First-principles data

Calculations on the reaction Ir(C2H4)2(acac)* → Ir(C2H4)(acac)* + C2H4* on Ir(211) precovered with 2.2 B per nm² (1.82 nm² cell, acac: acetylacetonate) with harmonic transition-state theory on rev-vdW-DF2 (remark: this method missed its lab check on clean surfaces' barriers; DFT didn't follow the whole path; may be too fast, as any rise to the separated fragments isn't counted) yield a log10 of the reactive sticking probability at 300 °C of 0.0.